Calculated properties

| Compound | Case | Functional | Remark | Ta contribution to the conduction band minimum [%] | Difference in conduction band edge energy between spin channels (minority minus majority) [eV] |
|---|---|---|---|---|---|
| tantalum-doped R3m InGaZnO₄ with a dopant concentration of 1.4×10²¹ cm⁻³ (11.1% of the zinc sites) | Ga/Zn layer-ordered crystal, periodic neutral dopants on Cs sites, pristine r2SCAN cell, no SOC | TASK on r²SCAN geometries | not checked against measurements; another form is close in energy, and other methods may prefer it | 1.1 | 0.062 |